Computed values

| crystal | symmetry | case | theory | remark | electron affinity [eV] |
|---|---|---|---|---|---|
| CrPS4 | C2/m | sheet, 1 layer | HSE03 | doubtful: the run may have ended in a false, metastable or unconverged electronic or spin state | 4.53 |
| wurtzite MgTe(11-20) surface | - | 20.5 Å thick layer | PBEsol | - | 3.38 |
| Li2PdO2 | Immm | (010) surface, 7.6 Å film | revPBE | - | 2.75 |
| Bi$_{2}$O$_{2}$Se(101) surface | I4/mmm | 3.7 Å thick layer | PBEsol | - | 3.43 |